Computed values

We ran DFT (PBEsol) on LaPtSi (space group I4₁md) (-0.5% equibiaxial strain in (001)) and found that its density of states N(E) averaged over approximately E_F ± 0.2 eV is 0.648 states/eV per atom, its strain-induced change in total energy is 0.540 meV per atom and its mean in-plane stress (negative in compression) is -0.768 GPa.
We ran DFT (PBEsol) on WMo₅ (space group Cmmm) and found that its density of states N(E) averaged over approximately E_F ± 0.2 eV is 0.592 states/eV per atom.
We ran DFT (PBEsol) on α-Sn (-3% strain along [110], no Poisson relaxation) and found that its density of states N(E) averaged over approximately E_F ± 0.2 eV is 0.065 states/eV per atom, its strain-induced change in total energy is 7.893 meV per atom and its uniaxial tensile stress (negative in compression) is -2.232 GPa.
When VNb₂Rh₃ (space group P4/mmm) (lattice parameters set to TaNb₂Rh₃ values) is calculated with r2SCAN meta-GGA, the density of states N(E) averaged over approximately E_F ± 0.2 eV is 0.964 states/eV per atom.
We ran rSCAN on GaBNSb (space group P3m1) (+2.4% biaxial strain in the (0001) plane) and found that its density of states N(E) averaged over approximately E_F ± 0.2 eV is 0.123 states/eV per atom.
We ran r2SCAN meta-GGA on YTi₂Rh₃ (space group P4/mmm) (lattice parameters set to YHf₂Rh₃ values) and found that its density of states N(E) averaged over approximately E_F ± 0.2 eV is 0.826 states/eV per atom.
We ran DFT (PBEsol) on RuCo2Al3 (space group P4/mmm) and found that its density of states N(E) averaged over approximately E_F ± 0.2 eV is 0.427 states/eV per atom, its Drude ħω_p (rms average over x, y and z) is 4.310 eV, its in-plane Drude plasma frequency is 4.604 eV, its c-axis Drude plasma frequency is 3.651 eV, its product of resistivity and electron mean free path, averaged over directions is 14.43 10⁻¹⁶ Ω m² and its basal-plane ρλ is 12.78 10⁻¹⁶ Ω m².
When MgPt₆Zn (space group Fm-3m) is calculated with WC (remark: doubtful), the density of states N(E) averaged over approximately E_F ± 0.2 eV is 0.905 states/eV per atom.
When GeSi₅C₂ (space group Pmm2) is calculated with r2SCAN meta-GGA, the density of states N(E) averaged over approximately E_F ± 0.2 eV is 0.047 states/eV per atom.
We ran r2SCAN meta-GGA on Hf₃TaO (space group Pm-3m) (+3% uniaxial deformation along [110]) and found that its density of states N(E) averaged over approximately E_F ± 0.2 eV is 0.454 states/eV per atom, its strain-induced change in total energy is 10.50 meV per atom and its uniaxial tensile stress (negative in compression) is 6.393 GPa.
When YNiP₂ (space group I-4m2) is calculated with HSE06 hybrid DFT, the density of states N(E) averaged over approximately E_F ± 0.2 eV is 0.247 states/eV per atom, the mean Fermi velocity ⟨v_F⟩ is 7.712 10⁵ m/s, the modulus of rigidity (Hill average) is 86.53 GPa, the VRH Young's modulus is 211.9 GPa, the elastic stiffness c11 is 224.4 GPa and the elastic stiffness c12 is 82.94 GPa.
We ran MS0 on Ti6C (space group P-31m) (on the lattice of Ti6N) and found that its density of states N(E) averaged over approximately E_F ± 0.2 eV is 0.631 states/eV per atom.
When RuCuP (space group F-43m) is calculated with DFT (PBEsol), the density of states N(E) averaged over approximately E_F ± 0.2 eV is 0.485 states/eV per atom, the mean Fermi velocity ⟨v_F⟩ is 6.167 10⁵ m/s, the modulus of rigidity (Hill average) is 67.85 GPa, the VRH Young's modulus is 184.0 GPa, the elastic stiffness c11 is 300.1 GPa and the elastic stiffness c12 is 169.5 GPa.
When HfTaW₂C₄ (space group Cmmm) (lattice parameters set to HfTaNb₂C₄ values) is calculated with HSE06 hybrid DFT, the density of states N(E) averaged over approximately E_F ± 0.2 eV is 0.298 states/eV per atom.
We ran DFT-LDA on Mo₃CuAl₂ (space group Pm) (lattice parameters set to Ti₃CuAl₂ values) and found that its density of states N(E) averaged over approximately E_F ± 0.2 eV is 0.745 states/eV per atom.
When VMo₂CrO₆ (space group R3) (under 8 GPa pressure) is calculated with r2SCAN meta-GGA, the density of states N(E) averaged over approximately E_F ± 0.2 eV is 0.422 states/eV per atom.
When Nb₇Mo (space group I4/mmm) is calculated with DFT (PBEsol), the density of states N(E) averaged over approximately E_F ± 0.2 eV is 1.272 states/eV per atom, the modulus of rigidity (Hill average) is 26.04 GPa, the VRH Young's modulus is 74.74 GPa, the elastic stiffness c11 is 225.3 GPa, the elastic stiffness c12 is 208.1 GPa and the elastic stiffness c13 is 146.3 GPa.
We ran LDA (VWN) on ScZrRuPt (space group F-43m) (-1% biaxial strain in the (001) plane) and found that its density of states N(E) averaged over approximately E_F ± 0.2 eV is 0.721 states/eV per atom and its mean Fermi velocity ⟨v_F⟩ is 4.405 10⁵ m/s.
We ran r2SCAN+SOC on Cu₂HgGeS₂Te₂ (space group Fmm2) (-0.8% equibiaxial strain in (010)) and found that its density of states N(E) averaged over approximately E_F ± 0.2 eV is 0.049 states/eV per atom, its strain-induced change in total energy is 1.059 meV per atom and its mean in-plane stress (negative in compression) is -0.898 GPa.
We ran MN12-L on Y2GaGe (space group Amm2) and found that its density of states N(E) averaged over approximately E_F ± 0.2 eV is 0.666 states/eV per atom and its mean Fermi velocity ⟨v_F⟩ is 3.325 10⁵ m/s.
When Nb₂W₃Mo₄ (space group P-3m1) (-0.5% equibiaxial strain in (0001)) is calculated with HLE17, the density of states N(E) averaged over approximately E_F ± 0.2 eV is 0.552 states/eV per atom.
We ran DFT-LDA on Ir₃Cu (space group R-3m) and found that its density of states N(E) averaged over approximately E_F ± 0.2 eV is 0.764 states/eV per atom and its mean Fermi velocity ⟨v_F⟩ is 5.766 10⁵ m/s.
When Ca₂Al₃ (space group Fdd2) is calculated with vdW-DF3-opt2, the density of states N(E) averaged over approximately E_F ± 0.2 eV is 0.494 states/eV per atom.
When Co₂SiGe₂ (space group P-3m1) (lattice parameters set to Co₂GaGe₂ values) is calculated with BLYP, the density of states N(E) averaged over approximately E_F ± 0.2 eV is 0.721 states/eV per atom.